Relaxed structures from a DFT study of interstitial C near the interface of SiO2 on 4H-SiC(1-100)

They can include metastable forms and reference structures, such as a clean host or a free molecule. Learned potentials proposed many of the starting structures, and made any amorphous part.

A periodic cell (C81H4O69Si112), relaxed in r2SCAN:
266
Lattice="12.3112 0 0 0 10.0772 0 -0.1149 0.7693 25.09" pbc="T T T"
Si 4.526 5.266 0.15
C 7.788 7.099 0.14
C 4.605 7.189 0.134
Si 7.624 5.193 0.162
C 1.495 7.183 0.238
H 3.04 10.036 0.168
Si 10.761 5.156 0.335
Si 1.486 5.289 0.308
C 10.756 7.053 0.336
C 6.081 4.59 1.038
Si 6.173 7.783 1.018
Si 6.102 2.703 1.128
Si 3.032 2.781 1.142
C 9.156 4.559 1.106
Si 3.062 7.766 1.125
C 6.171 9.665 1.146
Si 9.189 2.713 1.215
Si 12.298 2.659 1.155
C -0.006 4.546 1.173
C 3.04 4.677 1.18
Si 9.226 7.777 1.161
Si 12.287 7.767 1.178
C 3.049 9.637 1.192
C 12.237 9.647 1.182
C 9.199 9.671 1.165
Si 1.502 0.202 2.037
Si 4.599 0.212 2.018
C 1.528 2.094 2.036
C 4.562 2.111 2.007
Si 7.67 0.201 2.08
Si 10.727 0.199 2.09
C 7.639 2.099 2.058
C 10.745 2.094 2.066
C 6.16 7.128 2.828
Si 6.116 5.229 2.863
Si 9.185 5.227 2.901
Si 12.288 5.211 2.946
Si 3.052 5.259 2.944
C 3.061 7.147 2.913
C 9.214 7.124 2.92
C 12.29 7.112 2.937
Si 1.516 2.717 3.819
Si 4.58 2.721 3.8
Si 7.657 2.718 3.823
Si 10.745 2.716 3.832
C 1.517 4.607 3.839
C 4.593 4.612 3.801
C 7.651 4.607 3.791
C 10.73 4.604 3.809
Si 7.672 7.748 3.796
Si 10.751 7.744 3.828
Si 1.519 7.757 3.822
Si 4.613 7.763 3.773
C 1.505 9.645 3.817
C 7.674 9.636 3.837
C 10.74 9.633 3.847
C 4.602 9.651 3.799
Si 3.054 0.194 4.697
Si 6.131 0.198 4.706
Si 9.207 0.194 4.731
Si 12.284 0.195 4.72
C 3.05 2.091 4.699
C 6.12 2.092 4.691
C 9.203 2.092 4.714
C 12.284 2.094 4.71
Si 1.51 5.237 5.616
Si 4.595 5.239 5.581
Si 7.664 5.238 5.58
Si 10.739 5.237 5.594
C 1.517 7.132 5.606
C 4.607 7.135 5.565
C 7.673 7.131 5.579
C 10.748 7.128 5.603
Si 3.047 2.717 6.473
Si 6.129 2.716 6.462
Si 9.211 2.718 6.493
Si 12.278 2.719 6.486
C 3.058 4.608 6.494
C 6.126 4.604 6.464
C 9.207 4.607 6.481
C 12.271 4.609 6.497
Si -0.029 7.754 6.502
Si 3.066 7.753 6.482
Si 6.141 7.756 6.473
Si 9.21 7.755 6.491
C -0.027 9.642 6.496
C 3.053 9.642 6.477
C 6.136 9.643 6.479
C 9.215 9.644 6.502
C 4.592 2.089 7.331
C 1.501 2.092 7.359
C 7.667 2.092 7.358
C 10.752 2.101 7.397
Si 1.512 10.274 7.375
Si 4.594 10.27 7.359
Si 7.674 10.274 7.377
Si 10.753 10.278 7.398
Si 6.127 5.237 8.237
C 6.151 7.129 8.248
Si 3.059 5.235 8.285
Si 9.21 5.241 8.266
Si 12.265 5.239 8.285
C -0.036 7.132 8.29
C 3.071 7.13 8.272
C 9.212 7.134 8.272
Si 1.492 2.71 9.132
Si 4.597 2.716 9.088
Si 7.665 2.719 9.13
C 7.659 4.608 9.103
C 4.602 9.627 9.129
Si 10.754 2.727 9.189
C 1.494 4.601 9.154
C 4.612 4.606 9.172
C 10.73 4.619 9.214
Si 4.631 7.743 9.156
Si 1.52 7.755 9.155
Si 7.679 7.76 9.17
Si 10.731 7.761 9.194
C 1.508 9.642 9.154
C 7.683 9.645 9.151
C 10.759 9.651 9.178
C 3.056 2.058 9.921
C 6.112 2.08 9.968
C 9.199 2.092 10.025
Si 3.065 10.237 10.016
Si 6.133 10.272 10.01
C -0.011 2.112 10.109
Si -0.016 10.284 10.083
Si 9.218 10.284 10.055
Si 1.488 5.248 10.926
Si 7.65 5.25 10.853
C 1.526 7.138 10.934
C 4.678 7.126 10.948
Si 4.653 5.233 10.991
Si 10.721 5.274 11.026
C 7.686 7.146 10.963
C 10.711 7.166 11.009
Si 3.04 2.709 11.622
Si 6.069 2.685 11.724
Si 9.211 2.701 11.797
C 3.038 4.596 11.754
C 9.124 4.577 11.78
Si 3.117 7.705 11.784
Si -0.024 7.779 11.811
C 3.078 9.578 11.803
C 6.145 9.688 11.781
C 9.223 9.707 11.844
Si -0.012 2.771 11.93
C 6.209 4.559 11.861
C -0.043 4.667 11.939
Si 6.19 7.815 11.885
Si 9.174 7.83 11.922
C -0.011 9.641 11.875
C 4.516 2.098 12.608
C 7.61 2.129 12.633
C 1.611 2.06 12.652
C 10.738 2.105 12.71
Si 1.571 10.233 12.694
Si 4.596 10.284 12.666
Si 7.657 10.342 12.695
Si 10.768 10.311 12.773
O 8.698 4.97 13.151
O 3.285 6.926 13.238
O -0.052 7.129 13.318
Si 7.156 4.461 13.523
Si 2.99 5.335 13.464
O 6.411 7.541 13.52
Si 0.083 5.531 13.628
O 8.976 7.603 13.559
H 10.669 2.483 13.74
O 7.322 2.85 13.888
O 2.112 2.529 13.957
Si 3.756 2.768 14.146
H 4.624 9.824 14.07
O 1.562 5.252 14.208
O 1.726 9.742 14.233
O 7.63 9.771 14.219
O 10.858 9.859 14.338
O 3.99 4.395 14.351
Si 7.677 8.142 14.45
O 11.383 5.15 14.828
O 6.61 5.114 14.857
O 4.164 2.046 15.51
O 2.769 7.726 15.715
Si 1.747 8.993 15.662
Si 11.166 9.389 15.855
O 7.656 7.922 16.048
O 0.224 8.519 15.951
O 10.996 3.104 16.383
Si 11.315 4.699 16.379
Si 6.078 5.124 16.377
O 5.029 6.356 16.452
O 9.925 8.621 16.481
O 11.419 0.586 16.814
Si 3.944 7.473 16.814
O 2.254 10.058 16.793
Si 4.179 2.779 16.952
O 5.461 3.742 16.971
O 10.113 5.46 17.129
O 4.586 8.959 17.123
O 2.928 3.784 17.157
O 0.428 4.889 17.177
O 7.405 5.231 17.239
Si 11.624 2.031 17.416
Si 8.577 8.512 17.434
O 0.868 2.362 17.697
Si 3.559 10.074 17.765
Si 1.488 3.851 17.866
O 7.458 9.763 17.915
O 4.173 1.495 17.966
Si 8.753 5.558 18.008
O 3.171 7.024 18.179
O 8.579 7.134 18.399
O 10.899 2.182 18.848
C 9.675 9.273 19.08
O 8.84 4.408 19.17
O 3.171 9.47 19.235
O 1.74 4.178 19.428
Si 7.439 10.476 19.383
Si 3.371 7.875 19.541
O 7.437 2.027 19.698
O 9.052 10.191 19.75
O 4.888 7.605 20.012
O 12.047 8.002 20.223
Si 8.387 3.31 20.287
Si 11.12 2.081 20.45
Si 10.915 9.112 20.516
O 6.66 9.511 20.451
O 2.31 7.353 20.62
O 11.494 10.608 20.792
Si 1.134 4.169 20.924
O 9.685 2.621 21
O 0.015 2.997 21.028
Si 6.036 8.084 21.027
Si 0.797 7.175 21.134
O 0.423 5.608 21.165
O 7.052 6.836 21.236
O 7.692 4.248 21.437
O 9.876 8.744 21.714
O 2.361 3.951 21.998
Si 7.791 5.706 22.163
O 9.283 6.345 22.393
O 5.357 8.275 22.467
O 0.663 7.841 22.584
Si 9.455 7.862 22.991
O 2.907 9.028 23.132
Si 2.721 4.44 23.503
Si 4.445 8.93 23.604
O 4.072 5.368 23.741
O 7.248 5.519 23.69
Si 1.389 8.792 23.652
O 0.718 10.29 23.651
O 4.999 10.475 23.703
O 7.647 0.911 23.845
O 8.06 8.255 23.815
O 10.482 0.879 23.857
O 1.459 5.392 23.906
H 10.73 5.491 24.023
O 10.694 8.149 24.005
Si 6.173 1.123 24.543
Si 11.967 1.042 24.552
Si 9.068 1.223 24.587
O 2.852 3.219 24.598
O 5.953 2.732 24.738
O -0.099 2.66 24.762
O 9.081 2.845 24.801

A periodic cell (C81H4O69Si112, charge +1, net moment 1 μB), relaxed in r2SCAN:
266
Lattice="12.3112 0 0 0 10.0772 0 -0.1149 0.7693 25.09" pbc="T T T"
Si 7.647 5.169 0.245
Si 4.546 5.387 0.24
C 7.695 7.085 0.234
C 10.673 7.065 0.243
C 1.474 7.216 0.201
C 4.572 7.252 0.235
H 3.025 10.053 0.153
Si 10.719 5.175 0.296
Si 1.461 5.338 0.286
C 6.061 4.596 1.042
Si 6.097 2.698 1.123
Si 12.295 2.686 1.129
Si 3.055 2.828 1.094
C 12.285 4.575 1.124
C 3.04 4.721 1.127
Si 6.15 7.804 1.119
Si 12.236 7.796 1.098
Si 9.198 2.726 1.227
C 9.168 4.571 1.157
Si 3.011 7.808 1.153
Si 9.193 7.785 1.171
C 3.037 9.67 1.184
C 6.168 9.682 1.15
C 9.193 9.682 1.165
C 12.233 9.674 1.164
Si 1.493 0.232 2.024
Si 4.591 0.232 2.016
C 1.542 2.131 1.984
C 4.553 2.131 1.989
Si 7.671 0.218 2.084
Si 10.727 0.213 2.085
C 7.637 2.115 2.053
C 10.757 2.109 2.06
Si 6.107 5.245 2.895
Si 9.193 5.243 2.926
Si 12.273 5.234 2.917
Si 3.046 5.288 2.935
C 6.138 7.141 2.884
C 9.205 7.138 2.927
C 12.263 7.135 2.877
C 3.037 7.17 2.917
Si 1.521 2.735 3.794
Si 4.572 2.733 3.794
Si 7.656 2.73 3.824
Si 10.752 2.729 3.828
C 1.511 4.626 3.803
C 4.579 4.625 3.793
C 7.648 4.618 3.794
C 10.739 4.617 3.809
Si 1.491 7.777 3.803
Si 4.593 7.781 3.795
Si 7.67 7.763 3.817
Si 10.746 7.761 3.817
C 10.742 9.648 3.839
C 1.499 9.666 3.8
C 4.595 9.668 3.793
C 7.672 9.651 3.837
Si 3.047 0.209 4.692
Si 6.128 0.211 4.705
Si 9.212 0.206 4.729
Si 12.285 0.21 4.715
C -0.016 2.108 4.694
C 3.045 2.106 4.685
C 6.115 2.105 4.68
C 9.208 2.104 4.705
Si 1.512 5.25 5.6
Si 4.591 5.249 5.583
Si 7.667 5.248 5.587
Si 10.751 5.247 5.593
C 1.509 7.144 5.583
C 4.599 7.145 5.569
C 7.679 7.139 5.585
C 10.757 7.138 5.59
Si -0.02 2.726 6.48
Si 3.049 2.724 6.469
Si 6.131 2.723 6.459
Si 9.22 2.725 6.489
C -0.028 4.615 6.486
C 3.057 4.616 6.482
C 6.127 4.612 6.457
C 9.216 4.614 6.473
Si -0.023 7.763 6.495
Si 3.06 7.762 6.475
Si 6.142 7.765 6.471
Si 9.222 7.763 6.486
C -0.018 9.651 6.487
C 3.054 9.65 6.467
C 6.139 9.652 6.472
C 9.226 9.652 6.495
C 4.595 2.095 7.324
C 7.673 2.098 7.346
C 1.51 2.097 7.358
C 10.764 2.106 7.387
Si 1.519 10.279 7.376
Si 4.597 10.276 7.354
Si 7.683 10.281 7.367
Si 10.767 10.284 7.394
Si 6.136 5.239 8.235
C 6.159 7.131 8.235
Si -0.028 5.24 8.28
Si 3.068 5.237 8.28
Si 9.226 5.243 8.262
C -0.016 7.133 8.277
C 3.075 7.131 8.259
C 9.233 7.137 8.258
Si 1.509 2.709 9.138
Si 4.607 2.716 9.088
Si 7.679 2.721 9.123
C 1.511 4.599 9.149
C 7.672 4.608 9.095
Si 4.637 7.743 9.139
Si 7.695 7.761 9.142
C 4.612 9.628 9.119
C 7.7 9.647 9.135
Si 10.774 2.725 9.186
C 4.624 4.605 9.165
C 10.749 4.617 9.204
Si 1.534 7.754 9.155
Si 10.756 7.761 9.178
C 1.526 9.64 9.153
C 10.785 9.651 9.173
C 3.072 2.057 9.932
C 6.125 2.082 9.963
C 9.216 2.091 10.012
Si 3.081 10.235 10.022
Si 6.148 10.274 9.992
Si 9.241 10.286 10.038
C 0.008 2.106 10.114
Si 0.012 10.279 10.093
Si 7.671 5.243 10.849
Si 1.516 5.239 10.923
C 1.549 7.131 10.934
C 4.687 7.117 10.923
C 7.708 7.142 10.921
Si 4.673 5.223 10.988
Si 10.749 5.264 11.017
C 10.747 7.158 10.982
Si 3.065 2.697 11.643
Si 6.09 2.682 11.726
Si 9.237 2.693 11.788
C 3.064 4.588 11.759
C 9.15 4.57 11.773
Si 3.141 7.699 11.785
Si 0.002 7.767 11.814
Si 6.2 7.804 11.817
C 3.108 9.57 11.81
C 6.169 9.678 11.754
C 9.258 9.699 11.822
Si 0.017 2.755 11.94
C 6.234 4.557 11.872
C -0.013 4.651 11.923
Si 9.21 7.824 11.852
C 0.035 9.629 11.895
C 4.546 2.09 12.625
C 7.635 2.116 12.622
C 1.642 2.042 12.689
C 10.759 2.091 12.711
Si 4.632 10.274 12.665
Si 7.684 10.331 12.656
Si 1.623 10.209 12.751
Si 10.806 10.296 12.77
O 8.733 4.938 13.151
O 3.316 6.928 13.242
O -0.051 7.101 13.314
O 6.413 7.476 13.442
Si 7.196 4.439 13.542
Si 3.029 5.333 13.47
O 9.013 7.557 13.478
Si 0.114 5.502 13.607
H 10.682 2.472 13.739
O 7.348 2.821 13.884
O 2.15 2.533 13.986
H 4.688 9.801 14.063
Si 3.797 2.766 14.178
O 1.594 5.254 14.197
O 7.646 9.713 14.166
Si 7.691 8.082 14.295
O 1.873 9.707 14.295
O 10.926 9.815 14.327
O 4.033 4.397 14.36
O 11.416 5.043 14.78
O 6.732 5.075 14.921
O 4.213 2.044 15.544
Si 1.905 8.944 15.737
O 2.915 7.658 15.844
Si 11.315 9.396 15.841
O 7.708 7.808 15.885
O 0.357 8.505 15.966
Si 11.413 4.714 16.363
Si 6.242 5.054 16.46
O 10.088 8.616 16.5
O 11.033 3.148 16.559
O 5.184 6.28 16.567
O 11.586 0.632 16.729
Si 4.107 7.402 16.94
O 2.408 9.946 16.934
Si 4.315 2.729 17.007
O 5.641 3.646 17.01
O 0.581 4.931 17.041
O 10.26 5.59 17.07
Si 8.611 8.434 17.106
O 3.126 3.81 17.247
O 4.764 8.885 17.216
O 7.569 5.205 17.339
Si 11.794 2.026 17.444
O 1.04 2.421 17.607
O 8.01 9.874 17.642
Si 1.62 3.922 17.794
Si 3.736 9.976 17.894
O 4.295 1.43 18.017
Si 8.94 5.689 18.004
O 3.405 6.925 18.337
O 8.71 7.291 18.277
O 11.23 2.045 18.951
Si 8.207 10.593 19.109
O 8.175 2.149 19.346
O 1.727 4.369 19.348
O 9.177 4.693 19.273
O 3.418 9.327 19.381
O 9.622 9.93 19.537
Si 3.034 7.758 19.667
O 1.454 7.717 19.956
O 6.237 8.904 20.124
Si 8.788 3.427 20.219
C 6.872 9.884 20.3
Si 11.381 2.082 20.555
O 11.252 8.016 20.589
Si 1.162 4.327 20.845
Si 10.455 9.416 20.815
O 3.715 6.926 20.93
Si 0.333 7.305 21.034
O 10.037 2.823 21.052
O 0.318 2.969 21.072
O 0.286 5.675 21.121
O 11.484 10.641 21.134
O 7.897 4.082 21.42
O 6.08 5.789 21.63
O 2.46 4.207 21.869
O 9.299 9.177 21.923
Si 4.793 6.609 22.066
O 8.675 6.647 22.086
Si 7.573 5.443 22.222
O 0.695 7.896 22.491
O 5.277 7.975 22.717
Si 9.019 7.995 22.971
O 2.927 9.05 23.145
Si 2.712 4.578 23.401
O 4.079 5.691 23.465
Si 1.385 8.818 23.602
O 0.736 10.319 23.646
Si 4.437 8.942 23.694
O 5.083 10.427 23.65
O 7.677 0.955 23.844
O 7.438 5.295 23.834
O 10.498 0.892 23.876
O 1.462 5.475 23.866
O 10.385 8.066 23.888
O 7.734 8.311 23.934
H 10.602 5.489 23.978
Si 6.205 1.119 24.534
Si 11.983 1.076 24.542
O 3.009 3.408 24.494
Si 9.088 1.25 24.595
O -0.068 2.694 24.731
O 5.939 2.726 24.73
O 9.112 2.87 24.811

A periodic cell (C81H4O69Si112, net moment 2 μB), relaxed in r2SCAN:
266
Lattice="12.3112 0 0 0 10.0772 0 -0.1149 0.7693 25.09" pbc="T T T"
Si 7.615 5.149 0.229
Si 4.515 5.28 0.203
C 7.711 7.061 0.231
C 1.469 7.178 0.227
C 4.571 7.189 0.207
H 3.018 10.024 0.174
Si 10.72 5.149 0.322
Si 1.466 5.29 0.311
C 10.696 7.043 0.305
Si 6.079 2.684 1.142
Si 3.016 2.782 1.125
C 9.148 4.544 1.149
C 6.058 4.57 1.076
Si 3.024 7.763 1.146
Si 6.135 7.767 1.091
Si 12.248 7.762 1.143
Si 9.176 2.699 1.233
Si 12.28 2.654 1.151
C 12.275 4.542 1.155
C 3.017 4.674 1.193
Si 9.189 7.758 1.188
C 3.026 9.632 1.2
C 12.22 9.64 1.185
C 6.153 9.651 1.167
C 9.178 9.654 1.177
Si 1.481 0.198 2.039
Si 4.578 0.203 2.026
C 1.512 2.091 2.028
C 4.537 2.1 2.011
Si 7.653 0.19 2.091
Si 10.711 0.186 2.093
C 7.622 2.086 2.069
C 10.734 2.081 2.073
Si 6.098 5.216 2.892
Si 9.176 5.215 2.925
Si 12.267 5.204 2.937
C 3.034 7.139 2.928
C 6.133 7.115 2.878
C 9.198 7.112 2.943
C 12.264 7.105 2.916
Si 3.031 5.252 2.954
Si 1.502 2.71 3.815
Si 4.56 2.711 3.803
Si 7.643 2.708 3.831
Si 10.735 2.706 3.836
C 1.495 4.599 3.838
C 4.572 4.601 3.814
C 7.638 4.596 3.809
C 10.722 4.593 3.82
Si 1.493 7.75 3.817
Si 7.657 7.738 3.816
Si 10.738 7.736 3.829
Si 4.588 7.754 3.793
C 1.488 9.638 3.818
C 4.584 9.642 3.807
C 7.66 9.626 3.848
C 10.728 9.624 3.851
Si 3.037 0.187 4.698
Si 6.116 0.19 4.709
Si 9.197 0.185 4.733
Si 12.272 0.188 4.721
C 3.033 2.084 4.701
C 6.104 2.083 4.693
C 9.193 2.082 4.718
C 12.274 2.085 4.712
Si 1.498 5.23 5.615
Si 4.583 5.23 5.589
Si 7.657 5.229 5.591
Si 10.735 5.229 5.599
C 1.503 7.125 5.602
C 4.592 7.127 5.578
C 7.667 7.121 5.592
C 10.744 7.12 5.605
Si 3.037 2.709 6.474
Si 6.12 2.708 6.462
Si 9.206 2.71 6.493
Si 12.274 2.711 6.487
C 3.047 4.6 6.496
C 6.117 4.596 6.468
C 9.203 4.599 6.485
C 12.266 4.6 6.501
Si 3.053 7.746 6.481
Si 6.131 7.749 6.473
Si 9.208 7.748 6.49
Si 12.277 7.747 6.501
C 3.043 9.635 6.478
C 6.128 9.636 6.48
C 9.212 9.636 6.504
C 12.279 9.635 6.497
C 4.584 2.083 7.331
C 1.495 2.085 7.363
C 7.661 2.085 7.356
C 10.749 2.093 7.398
Si 1.506 10.267 7.375
Si 4.587 10.264 7.355
Si 7.67 10.269 7.371
Si 10.752 10.272 7.396
Si 6.126 5.23 8.237
C 6.149 7.122 8.243
Si 3.057 5.228 8.284
Si 9.213 5.234 8.266
Si 12.267 5.231 8.284
C -0.031 7.124 8.286
C 3.065 7.123 8.269
C 9.218 7.127 8.267
Si 1.493 2.704 9.134
Si 4.597 2.711 9.086
Si 7.666 2.714 9.125
C 7.66 4.601 9.102
Si 4.628 7.738 9.141
Si 7.682 7.755 9.149
C 4.602 9.622 9.122
C 7.686 9.64 9.143
Si 10.757 2.72 9.188
C 1.496 4.594 9.154
C 4.614 4.6 9.171
C 10.734 4.611 9.213
Si 1.52 7.749 9.155
Si 10.741 7.755 9.182
C 1.511 9.635 9.155
C 10.767 9.644 9.176
C 3.059 2.054 9.925
C 6.114 2.078 9.967
C 9.202 2.086 10.021
Si 3.069 10.234 10.012
Si 6.135 10.271 9.995
Si 9.226 10.281 10.042
C -0.008 2.104 10.114
Si -0.008 10.277 10.085
Si 1.499 5.241 10.922
Si 7.659 5.242 10.851
C 1.533 7.132 10.933
C 4.678 7.12 10.926
C 7.694 7.141 10.932
Si 4.661 5.227 10.986
Si 10.734 5.265 11.02
C 10.731 7.158 10.989
Si 3.052 2.706 11.626
Si 6.078 2.686 11.723
Si 9.223 2.694 11.792
C 3.05 4.594 11.75
C 9.138 4.57 11.775
Si 3.126 7.705 11.774
Si -0.013 7.771 11.813
Si 6.189 7.807 11.828
C 3.092 9.576 11.797
C 6.153 9.681 11.761
C 9.241 9.702 11.83
Si 0 2.763 11.933
C 6.222 4.56 11.872
C -0.029 4.657 11.93
Si 9.196 7.825 11.861
C 0.011 9.634 11.883
C 4.53 2.097 12.61
C 7.619 2.123 12.63
C 1.627 2.061 12.664
C 10.747 2.095 12.714
Si 1.597 10.234 12.705
Si 4.611 10.282 12.659
Si 7.668 10.336 12.664
Si 10.79 10.3 12.774
O 8.724 4.943 13.15
O 3.305 6.932 13.224
O -0.059 7.11 13.316
Si 7.184 4.45 13.539
Si 3.014 5.342 13.456
O 6.406 7.492 13.457
O 9.003 7.563 13.489
Si 0.103 5.512 13.617
H 10.674 2.478 13.742
O 7.329 2.834 13.889
O 2.138 2.541 13.964
H 4.654 9.817 14.061
Si 3.783 2.784 14.152
O 1.587 5.264 14.197
O 7.636 9.724 14.175
O 1.809 9.766 14.248
O 4.029 4.414 14.336
Si 7.687 8.093 14.314
O 10.906 9.824 14.333
O 11.415 5.07 14.803
O 6.728 5.117 14.906
O 4.215 2.089 15.521
O 2.937 7.761 15.697
Si 1.885 9.008 15.675
Si 11.308 9.416 15.85
O 7.72 7.826 15.903
O 0.357 8.528 15.951
Si 11.4 4.726 16.386
Si 6.222 5.135 16.439
O 11.042 3.152 16.547
O 5.171 6.37 16.521
O 10.091 8.635 16.524
O 11.605 0.651 16.728
Si 4.082 7.504 16.832
O 2.401 10.043 16.827
Si 4.289 2.818 16.968
O 5.607 3.736 16.98
O 0.547 4.961 17.099
O 10.225 5.576 17.083
Si 8.616 8.447 17.144
O 4.752 8.979 17.137
O 3.087 3.882 17.188
O 7.535 5.268 17.336
Si 11.797 2.044 17.456
O 1.04 2.452 17.631
O 7.999 9.86 17.696
Si 1.613 3.958 17.828
Si 3.722 10.089 17.791
O 4.275 1.531 17.971
Si 8.914 5.686 18.028
O 3.252 7.069 18.159
O 8.724 7.292 18.304
O 11.216 2.068 18.951
Si 8.155 10.538 19.204
O 9.116 4.658 19.273
O 3.357 9.479 19.261
O 8.137 2.105 19.443
O 1.792 4.364 19.381
Si 3.091 7.891 19.541
O 9.632 9.923 19.545
O 1.607 7.706 20.091
O 6.443 8.56 20.216
C 6.808 9.834 20.211
Si 8.76 3.405 20.263
O 11.356 8.039 20.51
Si 11.39 2.1 20.557
O 4.172 7.256 20.56
Si 10.512 9.406 20.787
Si 1.221 4.32 20.891
O 10.049 2.841 21.065
O 0.336 2.975 21.06
O 0.323 5.669 21.11
Si 0.39 7.296 21.054
O 11.512 10.655 21.118
Si 5.616 7.535 21.199
O 6.486 6.2 21.357
O 7.898 4.091 21.471
O 2.479 4.185 21.938
O 9.411 9.119 21.938
Si 7.698 5.524 22.201
O 8.982 6.55 22.215
O 0.64 7.867 22.535
O 5.404 8.165 22.643
Si 9.183 7.962 23.022
O 2.912 8.97 23.125
Si 2.756 4.52 23.494
Si 1.378 8.775 23.626
Si 4.429 8.898 23.672
O 0.732 10.284 23.673
O 4.983 10.441 23.724
O 4.101 5.433 23.774
O 7.362 5.36 23.785
O 7.635 0.913 23.863
O 10.477 0.872 23.89
O 1.458 5.418 23.904
O 7.854 8.262 23.932
H 10.623 5.487 24
O 10.514 8.109 23.963
Si 11.967 1.039 24.558
Si 6.159 1.101 24.556
Si 9.056 1.216 24.602
O 2.861 3.267 24.565
O -0.101 2.657 24.759
O 5.927 2.71 24.753
O 9.076 2.837 24.819
